DFT results

According to PBEsol, the Vac<sub>Si</sub> (q = 0) defect (site 2 of 6) in Sn<sub>3</sub>GeSi<sub>6</sub> (Cm) (30-atom host supercell, chemical potentials taken from the elemental phases) (remark: doubtful: a label or description may not fit the structure that was computed) has a defect formation enthalpy ΔH<sub>f</sub> of 1.24 eV.

According to r²SCAN, a neutral Te vacancy in Pb2Sn2Se3Te (Pmmm) (32-atom cell, from the pure elements) has a defect formation enthalpy ΔH<sub>f</sub> of 2.04 eV.

According to SevenNet-l3i5 (machine-learned potential), Co<sub>3</sub>CuNi<sub>4</sub> (P2/m) has a polycrystalline transverse sound velocity of 3.137 km s⁻¹ and a θ<sub>D</sub>^el of 471.1 K.

At the N12 level, CaSn<sub>2</sub>S<sub>5</sub> (Pmmn) shows an electron effective mass m* of 0.34 m_0.